DFT results

α-cristobalite SiO2(101) with 4.9 Q³ silanols/nm², intact adsorbed benzaldehyde, surface coverage 0.61 nm⁻² by r2SCAN on r2SCAN+rVV10 geometries → vacuum-level shift upon adsorption (vs. the adsorbate-free surface) -0.47 eV
hydroxylated monoclinic HfO2(-111) surface (2.3 terminal OH/nm², 2.3 bridging OH/nm²), adsorbed product of the step (O)2Hf(C5H5)(NMe2)* + H2O → (O)2Hf(C5H5)(OH)* + HNMe2 (earlier: HfCp(NMe2)3 binds at O-H and loses NMe2 as HNMe2, then the grafted group loses NMe2 as HNMe2 to another O-H), surface coverage 0.76 nm⁻² by r2SCAN on r2SCAN+rVV10 geometries (remark: the product may have lower forms) → vacuum-level shift upon adsorption (vs. the adsorbate-free surface) -0.24 eV
a-Si3N4 surface at coverages of 4.3 nm⁻² for NH2 and 4.3 nm⁻² for NH, adsorbed atomic O, surface coverage 0.86 nm⁻² by r2SCAN on r2SCAN+rVV10 geometries (remark: one small patch, and a learned potential made the glass; the surface is metastable, as it has a lower form; a bond of the surface opens) → vacuum-level shift upon adsorption (vs. the adsorbate-free surface) 0.32 eV
clean (0001) face of Al2O3 in the alpha phase, intact adsorbed MoF6, surface coverage 0.73 nm⁻² by r2SCAN on r2SCAN+rVV10 geometries (remark: partly dissociated, with a bond stretched by over 18%; at best metastable, as a reacted form is lower; a bond of the surface opens) → vacuum-level shift upon adsorption (vs. the adsorbate-free surface) 0.68 eV
bare MgO(100), intact adsorbed InMe3, coverage 0.71 per nm² by r2SCAN on r2SCAN+rVV10 geometries → vacuum-level shift upon adsorption (vs. the adsorbate-free surface) 0.33 eV
Si(100)-(2×1), with one H on each dimer atom, adsorbed product of the step Si-H* + AlMe3 → Si-AlMe2* + CH4, coverage 0.85 per nm² by r2SCAN on r2SCAN+rVV10 geometries (remark: the product may have lower forms) → vacuum-level shift upon adsorption (vs. the adsorbate-free surface) -0.25 eV
bare InP(110), intact adsorbed EtSH, coverage 0.68 per nm² by r2SCAN on r2SCAN+rVV10 geometries → vacuum-level shift upon adsorption (vs. the adsorbate-free surface) -0.47 eV
clean (110)-oriented GaAs surface, reacted GaMe3 (split into C2H6Ga (on As) and CH3 (on Ga)), surface coverage 0.74 nm⁻² by r2SCAN on r2SCAN+rVV10 geometries (remark: other products may be lower) → vacuum-level shift upon adsorption (vs. the adsorbate-free surface) -0.41 eV